First-principles data

| Compound | Space group | Functional | Result |
|---|---|---|---|
| tetragonal Sn<sub>2</sub>PbSiO<sub>8</sub> | I-4m2 | GGA-PBEsol | D<sub>calc</sub> 6.820 g/cm³; mean nearest-neighbour (NN) spacing 1.880 angstrom; lattice parameter along the a axis 6.636 angstrom; unit cell dimension c 6.643 angstrom; average first-shell bond length around the Sn site 2.131 angstrom |
| rhombohedral TiNbSi<sub>2</sub> | R-3m | GGA-PBEsol | D<sub>calc</sub> 5.037 g/cm³; mean nearest-neighbour (NN) spacing 2.522 angstrom; lattice parameter along the a axis 3.564 angstrom; unit cell dimension c 17.71 angstrom; mean Si-site bond distance (CN = 6) 2.532 angstrom |
| Sc3InYN5 | I4mm | GGA-PBEsol | D<sub>calc</sub> 5.574 g/cm³; mean nearest-neighbour (NN) spacing 2.236 angstrom; lattice parameter along the a axis 3.259 angstrom; unit cell dimension c 22.93 angstrom; mean Y-site bond distance (CN = 6) 2.323 angstrom |
| orthorhombic Sn<sub>3</sub>GePb<sub>2</sub> | Imm2 | GGA-PBE | D<sub>calc</sub> 6.337 g/cm³; mean nearest-neighbour (NN) spacing 2.852 angstrom; lattice parameter along the a axis 4.674 angstrom; unit cell dimension b 4.705 angstrom; unit cell dimension c 20.10 angstrom; mean Pb-site bond distance (CN = 4) 2.912 angstrom |